First-principles data

According to HSE06, the H–Ti complex (H_i–Ti_Si) in beta-silicon nitride (charge -2, spin 1/2, about Cs symmetry, nucleus: H with 2 Si at 1.75 Å and 1 Ti at 1.78 Å, part of the defect, 1.78 Å from the atom with the most spin) has a principal ¹H hyperfine value (smallest in size) of 6.42 MHz, a principal ¹H hyperfine value (middle in size) of -25.3 MHz and a principal ¹H hyperfine value (largest in size) of -28.3 MHz.

According to HSE06-D3(BJ)//r2SCAN+rVV10, the reaction Co* + BCl3(g) → [1 B in Co's place, with 1 Cl adsorbed]* + CoCl2(g) at a top Co atom (originally bonded to 5 O) on bare (100) facet of CoO (1.42 nm² cell) (remark: not checked against measurements) has a reaction energy of the conversion of -0.55 eV.

According to PBEsol + Boltzmann transport with a constant relaxation time, ZrCo6Ge6 (P6/mmm) (r2SCAN structure) (remark: the same calculation in r2SCAN missed its lab check on Hall coefficients for a constant mean free path; so anisotropic that a polycrystal's value can lie far from the mean) has an ordinary weak-field Hall coefficient at 295 K (negative if electron-like) (field along a) of 2.19 ×10⁻¹⁰ m³/C, an ordinary weak-field Hall coefficient at 295 K (negative if electron-like) (field along c) of 5.91 ×10⁻¹⁰ m³/C and an ordinary weak-field Hall coefficient at 295 K (negative if electron-like) (averaged over directions) of 3.43 ×10⁻¹⁰ m³/C.

At the r2SCAN+rVV10 level, perovskite SrTiO3 with 3 Ti replaced by Hf in a supercell of 8 formula units (one quasi-random cell, stress-free) (remark: not checked against measurements) shows an energy relative to 0.625 perovskite SrTiO3 + 0.375 perovskite SrHfO3 of 66.1 meV per formula unit.

At the PBE0-D3(BJ)//ωB97X-D3(BJ) level, WCl⁺ formation from gas-phase WCl2 (e⁻ + WCl2 → WCl⁺ + Cl + 2e⁻) (remark: not checked against measurements; a ground state's spin is unsure) shows a thermochemical threshold energy at 0 K of 12.47 eV.

According to LAK on r2SCAN geometries, an O atom (bonded to 1 In and 3 Zn at 1.93 to 2.21 Å) in low-density amorphous InGaZnO4 (5.24 g/cm³) (defect-free, quenched sample 1) (remark: such values missed their lab check; a learned potential made the glass) has a quadrupole coupling C_Q of ¹⁷O of 1.96 MHz.

According to r2SCAN, the 11 O atoms (those within 4 Å of the defect) at an O vacancy (charge +2; the missing O was bonded to 4 In; nearest metals In at 2.4 Å, Ga at 2.4 Å, In at 2.6 Å, In at 2.7 Å and In at 2.7 Å) in amorphous phase of In-Ga-Zn-O with 3:1:1 cation stoichiometry (remark: not checked against measurements; a learned potential made the glass; the structure isn't a minimum in HSE06; without the cell's charged background, about 0.2 eV higher per unit of positive charge) has a mean initial-state O 1s binding-energy shift (relative to the same atoms without the defect) of 0.34 eV.

According to LDA, antipolar orthorhombic (Pbca) Hf0.5Zr0.5O2 with Gd on 6.25% of the cation sites and compensating vacancies on 1.56% of the O sites (clamped to the polar phase's (111) plane at +2% biaxial strain, in its own lowest orientation, one quasi-random Hf15Zr15Gd2O63 cell) (remark: not checked against measurements) has a shortest edge of the pseudocubic cell of 5.038 Å, a middle edge of the pseudocubic cell of 5.083 Å and a longest edge of the pseudocubic cell of 5.242 Å.

According to a collision-limit estimate on ωB97M(2)//PBE0-D3(BJ), the gas-phase reaction Ge(SiH3)Cl3 → Ge(SiH3)Cl2 + Cl (remark: not checked against measurements) has a log10 of an upper bound on the high-pressure rate constant in s⁻¹ (200 °C) of -24.5, a log10 of an upper bound on the high-pressure rate constant in s⁻¹ (300 °C) of -17.2 and a log10 of an upper bound on the high-pressure rate constant in s⁻¹ (400 °C) of -12.0.

According to transition-state theory on RPBE//r2SCAN+rVV10, the reaction Si2H6(g) → Si2H5* + H* (dissociative adsorption; Si2H5 goes to the Ge atom and H to the Si atom) at two neighbouring rebonded atoms at a step's foot (bare Si and bare Ge) on 2×1-reconstructed Si(001) with rebonded SB steps, otherwise H-terminated (4.73 nm² cell) (remark: r2SCAN+rVV10 missed its lab check on barriers) has a log10 of the rate of crossing the barrier in s⁻¹ (from the gas at 1 Torr, per free site, 400 °C) of 1.6, a log10 of the rate of crossing the barrier in s⁻¹ (from the gas at 1 Torr, per free site, 600 °C) of 1.7, a log10 of the rate of crossing the barrier in s⁻¹ (from the gas at 1 Torr, per free site, 800 °C) of 1.8 and a log10 of the rate of crossing the barrier in s⁻¹ (from the gas at 1 Torr, per free site, 1000 °C) of 1.9.

At the r2SCAN+rVV10 level, a bilayer of H-WSTe (Te-W-S from the bottom) on WSe2 sliding from AbA BaB to AbA CbC stacking (sites lettered from the bottom, anions in capitals, strained to a common lattice) (remark: not checked against measurements) shows an interlayer binding energy (in AbA BaB stacking) of 22.91 meV/Å², a sliding barrier (out of AbA BaB stacking) of 34.95 meV per unit cell, a sliding barrier per area (out of AbA BaB stacking) of 3.649 meV/Å², a sliding barrier (out of AbA CbC stacking) of 1.12 meV per unit cell and a peak interlayer shear stress (out of AbA BaB stacking) of 681 MPa.

According to r2SCAN-D4/SMD//B3LYP-D4, Si–H bond cleavage in the silicon cluster model Si(SiH3)(OH)2-H by OH⁻ in aqueous solution (3 further explicit waters, etchant at 1 mol/L, associative path) (remark: this method missed its lab check) has a Gibbs energy of the reactant complex relative to the separated reactants (25 °C) of -18.7 kJ/mol, a Gibbs energy of the first transition state relative to the separated reactants (Si-O forms, 25 °C) of 25.8 kJ/mol, a Gibbs energy of the first intermediate relative to the separated reactants (adduct, 25 °C) of 7.2 kJ/mol, a Gibbs energy of the second transition state relative to the separated reactants (Si-H breaks, 25 °C) of 19.8 kJ/mol, a Gibbs energy of the second intermediate relative to the separated reactants (with the bond broken and a new group on the center, 25 °C) of -10.6 kJ/mol and a Gibbs energy of the third transition state relative to the separated reactants (H transfer, 25 °C) of -9.6 kJ/mol.